Simulation summary

optB88-vdW predicts that tungsten selenide (WSe2) (No. 166) has an ω_max(Γ) of the simulation cell of 259.2 cm-1.
PBEsol+DMFT gives VGa intermetallic (No. 65) a highest long-lived on-site d-electron moment in the paramagnetic (PM) phase of 0.263 μ_B, a maximum equal-time d-shell moment of 1.848 μ_B and a quasiparticle mass renormalization of 1.350.
hybrid DFT (HSE06) gives zirconium tantalum carbide (ZrTaC) (No. 12) a density of states N(E) averaged over approximately EF ± 0.2 eV of 0.393 states/eV per atom.
DFT-PBEsol gives titanium nickel boride (TiNiB) (No. 63) a polycrystalline P-wave velocity of 8.087 km s⁻¹, an isotropic aggregate VS of 4.758 km s⁻¹ and a Debye temperature from elastic wave velocities of 723.0 K.